Computed values

Task: estimate the r2SCAN ΔSCF on r2SCAN+rVV10 geometries result for a surface Ir atom (bonded to O and 9 Ir, and to Hf of the adsorbate; 1.3 Å below the adsorbate-free surface's top heavy atom) beside intact adsorbed Hf(NMe2)4 on Ir(111)-(2×2) with 0.25 ML of O in fcc sites (θ = 0.98 nm⁻²) (remark: its lab check passed, but had no case like this).
Answer: core-level Ir 4f7/2 binding energy (from the Fermi level, calibrated to one measured line) 60.69 eV, core-level Ir 4f7/2 binding-energy shift (relative to the substrate's own line) -0.11 eV, initial-state part of the Ir 4f7/2 shift (relative to the substrate's own line) -0.25 eV and final-state (screening) part of the Ir 4f7/2 shift (relative to the substrate's own line) 0.14 eV